Computed values

Q: What does hybrid DFT (HSE06) give for Ca2SnI3 [No. 156]?
A: The calculated smallest direct band-gap energy Eg,dir is 1.53 eV and the calculated band-gap energy (incl. SOC) is 1.17 eV.

Task: estimate the PBEsol+DMFT at 600 K, paramagnetic result for MnNbN [P4/nmm] (double counting: following, bands: pbesol, kelvin: 600).
Answer: PM-state E_gap (DMFT) 0.0 eV, DMFT mass enhancement 3.90, Sommerfeld coefficient γ per formula unit from DMFT 44.4 mJ/(mol K²), largest persistent on-site moment along one axis in the paramagnetic DMFT solution 1.70 μB and largest single-axis instantaneous local moment from dynamical mean-field theory 2.57 μB

Task: estimate the r2SCAN+U result for NiCoScF7 [No. 14].
Answer: mass density 3.86 g/cm^3 and energy above the convex hull of competing phases 38 meV/atom

Q: What does DFT (r2SCAN) give for TiRuO4 [I41/a]?
A: The calculated smallest direct band-gap energy Eg,dir is 0.38 eV.